- Ni3Si in Pm-3m, one Br atom captured by the Si monovacancy, bromine with 12 Ni in its first coordination shell: RPBE on rescaled r2SCAN geometries (remark: not checked against measurements; the small cell strains the interstitial, raising its energy) interstitial Br–vacancy binding energy without zero-point correction (positive = attractive) 5.81 eV, energy released when the vacancy captures an interstitial Br atom (positive if exothermic, with r²SCAN zero-point correction) 5.82 eV
- amorphous indium gallium zinc oxide with an atomic ratio of In:Ga:Zn = 5:1:6, Zn atom (neighbours O at 1.91, 1.95 and 2.04 Å; H at 1.60 Å; nearest metal In at 2.86 Å; 1.6 Å from the defect) at an O vacancy holding one H (charge -1; as H on metal; the missing O was bonded to 3 In and 1 Zn; nearest metals Zn at 1.7 Å, In at 1.9 Å, In at 2.7 Å, Zn at 3.1 Å and In at 3.2 Å): r2SCAN meta-GGA (remark: such values missed their lab check; a learned potential made the glass; metals trap two of the electrons, and in HSE06 such forms are almost never as stable as charge +1) C_Q(⁶⁷Zn) 18.9 MHz, EFG asymmetry parameter η 0.39
- (0001) surface of β-Si3N4 with NH2 and NH coverages of 6.0 and 6.0 nm⁻², N atom (in a molecule with no bond to the surface; bonded to 2 C and Hf; one of 4 alike) of intact adsorbed Hf(NEt2)4, at a coverage of 0.67/nm²: r2SCAN ΔSCF on r2SCAN+rVV10 geometries (remark: not checked against measurements) N 1s binding energy shift with respect to N bonded to 2 C and Hf in gas-phase tetrakis(diethylamido)hafnium -0.68 eV, initial-state part of the N 1s shift (relative to N bonded to 2 C and Hf in gaseous Hf(NEt2)4) 0.08 eV, final-state (screening) part of the N 1s shift (relative to N bonded to 2 C and Hf in gaseous Hf(NEt2)4) -0.76 eV
- α-quartz SiO2(0001) with 9.7 geminal silanols per nm², band of the symmetric Si-C stretch of CH3 bonded to Si (mixed with the symmetric Si-O stretch of O bonded to two Si; one mode per cell) at the reacting site after the step O-H* + SiMe3(NMe2) → O-SiMe3* + HNMe2, cell covering 1.4 square nanometres: rev-vdW-DF2 (remark: not checked against measurements; the product may have lower forms; less sure, as it couples to atoms that were held) integrated IR absorption intensity per cell, polarised along the surface normal 2.0 km/mol
- Al-precovered Rh(111) (11.9 Al per nm²) with adsorbed Al(CH3)3, 1.01 nm² of surface per periodic cell: r2SCAN+rVV10//rev-vdW-DF2 (remark: the same calculation in rev-vdW-DF2 missed its lab check on clean surfaces; an adsorbed state may be short-lived; the search may have missed a lower arrangement of the layer; the slab's lower magnetic state isn't used) adsorption energy ΔE_ads (exothermic negative) -0.64 eV
- a-GaZnO (Ga:Zn = 2:1), Ga atom (bonded to 4 O at 1.81 to 1.86 Å) (the lower in coupling of 2 such), defect-free, melt-quenched sample 5: LAK on r2SCAN geometries (remark: such values missed their lab check; a learned potential made the glass) ⁷¹Ga quadrupole coupling constant (C_Q) -16.1 MHz
- hexagonal La2O3 in P-3m1, Cr atom occupying a La lattice site, μ_tot(q = +1) = 2 μB, μ_tot(q = 0) = 3 μB: HISS (remark: this method missed its lab check) (+1/0) charge transition level above the VBM 3.01 eV, (+1/0) charge transition level below the CBM 2.88 eV
- Langmuir–Hinshelwood step CH3OH* + I* → CH3O* + HI* on the (321) surface of Mo precovered with 5.4 I per nm², 1.11 nm² of surface per periodic cell: harmonic transition-state theory on RPBE//rev-vdW-DF2 log10 k_fwd (s⁻¹ per site, unit coverages) at 200 °C 8.4, log10 k_fwd (s⁻¹ per site, unit coverages) at 300 °C 9.2, log10 k_fwd (s⁻¹ per site, unit coverages) at 400 °C 9.8, log10 kb (s⁻¹ per site, unit coverages) at 300 °C 5.3